PBEsol+D3 predicts that neutral hydrogen in an interstitial position (H_i) in Ga6Al2Se5S3 [P3m1] (48-atom cell, μ_i = μ_i(pure element)) (remark: doubtful: it includes the strain energy of another functional's geometry) has an E_f of 1.26 eV.

DFT-r2SCAN gives MgCdS2 [P-4m2] an atomic volume of 24.0 Å³ per atom.

vdW-DF3-opt2 predicts that an ultrathin sheet of SrO4Cl2 [Ccce] (1-layer slab) has a calculated E_g^dir of 3.039 eV.

HISS predicts that bismuth on the indium site (Bi_In) in Co4InSe8 [F-43m] (on 1 of 4 sublattice sites) has a near-Fermi-level density of states (DOS, window half-width ≈ 0.4 eV) of 0.234 states/eV per atom.

DFT (LDA) gives Zr3V2C5 [C2/m] a near-Fermi-level density of states (DOS, window half-width ≈ 0.4 eV) of 0.415 states/eV per atom.

MACE-MPA-0 (machine-learned potential) predicts that a (1 0 0)-oriented surface of Ga5P3As2 [Imm2] (7.8 Å thick film) has a surface energy of 0.65 J m⁻².

MS-B86bl gives platinum on the palladium site (Pt_Pd) (site 2 of 3) in Ba2Pd4SbBi3 [C222] (on 1 of 12 sublattice sites) a near-Fermi-level density of states (DOS, window half-width ≈ 0.4 eV) of 0.503 states/eV per atom.

MACE-MPA-0 (machine-learned potential) gives neutral phosphorus on the ruthenium site (P_Ru) in RuFeP2 [Pmc21] (32-atom cell, μ_i = μ_i(pure element)) an E_f of 2.68 eV.

DFT-r2SCAN gives V substituting for Nb in NbRu2Ni [P4/mmm] (1 in 8) a lattice parameter a of 3.828 angstrom, a c-axis lattice parameter of 3.702 angstrom, an average nearest-neighbor distance at the 12-coordinate dopant site of 2.629 angstrom and a ΔV_atom/V_atom of -0.961 %.

DFT-HSE06 predicts that zinc on the indium site (Zn_In) (site 1 of 2) in HgIn2Se2Te2 [C2] (on 1 of 10 sublattice sites) has a ΔE_sub of 1.01 eV.

PBEsol0 predicts that the neutral phosphorus self-interstitial (P_i) in In6AlPAs6 [Imm2] (supercell of 28 atoms) (remark: doubtful) has a total spin magnetic moment of the cell of 0.000 Bohr magnetons and a maximum atom-resolved spin moment of 0.000 Bohr magnetons.

HSE12s gives Ba2PtZn3Ga4 [P-4m2] a near-Fermi-level density of states (DOS, window half-width ≈ 0.4 eV) of 0.425 states/eV per atom.

DFT-r2SCAN gives the (010) surface of PdAu2Sn4 [C2/m] (10.4 Å film) a mean nearest-neighbor separation of 2.698 angstrom, a slab thickness between the outermost nuclei of 8.480 angstrom and a shortest interatomic contact of 2.657 angstrom.

DFT-PBEsol gives the neutral copper vacancy (V_Cu) (next to 6 Cu and 8 Ti) in Ti4MoCu3 [P4/mmm] (supercell of 32 atoms) a near-Fermi-level density of states (DOS, window half-width ≈ 0.4 eV) of 1.122 states/eV per atom, a spin polarisation in the vicinity of the Fermi level of 3.29 % and a maximum atom-resolved spin moment of 0.564 Bohr magnetons.

HSEsol gives phosphorus on the nitrogen site (P_N) in Zr3InN [Cmcm] (on 1 of 6 sublattice sites) a near-Fermi-level density of states (DOS, window half-width ≈ 0.4 eV) of 0.415 states/eV per atom.

DFT-PBEsol predicts that a (1 1 0)-oriented surface of MgSc2Mn [P4/mmm] (6.7 Å thick film) has a mean nearest-neighbor separation of 2.752 angstrom, a slab thickness between the outermost nuclei of 4.582 angstrom and a shortest interatomic contact of 2.520 angstrom.